Calculated properties

We ran HSE06 on neutral Ge$_\text{i}$ in NaGeBiTe$_3$ (P3m1) (supercell of 24 atoms) and found that its computed maximum gap around the Fermi energy is 0.447 eV and its computed E$_{gap}$ (HOMO-LUMO) is 0.000 eV.
When Ag$_\text{K}$ in K$_2$LiGaF$_6$ (Fm-3m) (site fraction 1/6) is calculated with r²SCAN+D3(BJ)-ATM, the computed maximum gap around the Fermi energy is 4.504 eV and the computed E$_{gap}$ (HOMO-LUMO) is 4.504 eV.
We ran rev-vdW-DF2 on Nb substituting for Mo (site 2 of 4) in Mo4SSeTe6 (P1) (1 in 16) and found that its computed maximum gap around the Fermi energy is 0.277 eV and its computed E$_{gap}$ (HOMO-LUMO) is 0.000 eV.
When Se substituting for F (next to 8 F and 4 La) in LaF3 (P-3c1) (1 in 18) is calculated with HSE12s, the computed maximum gap around the Fermi energy is 3.557 eV, the computed E$_{gap}$ (HOMO-LUMO) is 2.248 eV, the total magnetic moment per cell is 1 μB and the max. atomic spin moment m$_s$ is 0.631 μB. As measured, undoped LaF3 (P-3c1) has a band gap of 9.7 eV.